Q: What does PBE+D3(BJ) give for ordered In<sub>0.5</sub>AlGa<sub>0.5</sub>O<sub>3</sub> (Cm)?
A: The m<sub>e</sub>* is 0.29 m_e.

Task: estimate the LAK result for a substitutional C impurity at the N site (site 2 of 3) in B<sub>2</sub>NP (Cm) (1-in-6 replacement) (remark: doubtful: it includes the strain energy of another functional's geometry).
Answer: substitution energy E<sub>sub</sub> 1.37 eV

Q: What does PW91 give for In<sub>2</sub>AlP<sub>3</sub> (Imm2) (remark: doubtful: it includes the strain energy of another functional's geometry)?
A: The enthalpy of formation is -0.38 eV per atom.

Task: estimate the PBE result for the (11-20) surface of LaGa2 (P6/mmm) (10.7 Å film).
Answer: WF 3.58 eV

Q: What does LDA give for the (100) surface of Ga2PSb (Pmn21) (8.3 Å film) (remark: doubtful: it includes the strain energy of another functional's geometry)?
A: The surface formation energy is 0.61 J m⁻².

Q: What does PBE give for a neutral C-site vacancy (6-fold site) in rhombohedral Al<sub>4</sub>C<sub>3</sub> (49-site supercell) (remark: doubtful)?
A: The total magnetization of the cell is 2 μ_B.

Q: What does PBE give for HfZr<sub>2</sub>Ni<sub>3</sub>Al<sub>3</sub> (Amm2) (remark: doubtful: it includes the strain energy of another functional's geometry)?
A: The enthalpy of formation is -0.65 eV per atom.

Task: estimate the LDA result for a 2D slab of GeBi<sub>2</sub>Te<sub>4</sub> (R-3m) (2 layers thick).
Answer: cleavage energy E<sub>cl</sub> 0.34 J m⁻²